Calculated properties

orthorhombic Ni4Si4TiZr2 [Imm2] by r2SCAN meta-GGA → volume 13.7 Å³/atom
Rh8Ge [I4/mmm], -1.5% biaxial strain in the (110) plane by CHGNet 0.3.0 (machine-learned potential) → energy relative to the unstrained cell 2.875 meV/atom, mean in-plane stress, positive in tension -2.327 GPa
monoclinic LaMg2NbO6 [C2/m] by HSE06 hybrid DFT → formation energy -2.91 eV/atom
cubic Mo4PtRh [F-43m] by DFT-LDA → calculated band gap 0.00 eV
trigonal AgF6Ru [P-31c] by HSE06 hybrid DFT (remark: doubtful) → electron effective mass 6.73 m_e
hexagonal Co4Cu3Pd [P-6m2] by MACE-MPA-0 (machine-learned potential) → elastic constant C44 52.37 GPa, Poisson's ratio (Hill average) 0.326, longitudinal speed of sound in a polycrystal 5.209 km/s, transverse speed of sound in a polycrystal 2.647 km/s, elastic Debye temperature 386.2 K
orthorhombic O4SnZr [Pmmm] by GGA-PBEsol → energy relative to the I41md order -31.02 meV/atom
hexagonal BaRh3Sn2 [P6/mmm], biaxially strained by -3% in the (11-20) plane by HSE06 hybrid DFT → volume 20.2 Å³/atom